## V4AlGa (space group Cmmm)
OFR2 results
density of states within about 0.2 eV of the Fermi level: 0.888 states/eV per atom